## CoIn3Cu2 in P4mm, at 1.5 GPa
GGA-PBE results
lattice constant a: 3.081 Å
lattice constant c: 11.31 Å
density: 8.207 g/cm³
mean distance to the nearest neighbour: 2.692 Å
mean distance from the In site to its 12 nearest neighbours: 3.152 Å

## thortveitite-type Cd2As2O7, (001) plane strained biaxially by +1.5%
GGA-PBE results
longest distance from O to its first shell of neighbours: 1.768 Å
strain normal to the (001) plane: -1.829 %

## monoclinic Y2Sc2GaN5 in C2/m
PET-OMAD-S (machine-learned potential) results
bulk modulus: 168 GPa

## trigonal TaMoS4 in P-3m1
PBE+D3(BJ) results
energy of formation: -1.07 eV per atom

## inverse Heusler Mn2CoAl in F-43m, (001) plane strained biaxially by +2.4%
MACE-MPA-0 (machine-learned potential) results
lowest optical phonon at the zone centre (negative if imaginary): 160.6 cm⁻¹

## tetragonal LiPZr2O6 in P4/mmm
MACE-MPA-0 (machine-learned potential) results
volume: 14.0 Å³ per atom

## WVO4 in P21/c
MACE-MPA-0 (machine-learned potential) results
volume: 11.7 Å³ per atom

## orthorhombic SnSi3O8 in Immm
SevenNet-0 (machine-learned potential) results
volume: 9.2 Å³ per atom

## TaSbO5 in Pm, +2.4% uniaxial strain along [010]
GGA-PBEsol results
theoretical band gap: 0.46 eV

## BaSn in Cmcm
revPBE results
density of states within about 0.2 eV of the Fermi level: 0.344 states/eV per atom
mean Fermi velocity: 4.098 10⁵ m/s

## Mn2FeSb in F-43m
MACE-MPA-0 (machine-learned potential) results
remark: without LO-TO splitting
top optical phonon: 202 cm⁻¹

## SrBrI, two-dimensional structure
GGA-PBEsol results
mean in-plane Young's modulus of the sheet: 14.90 N/m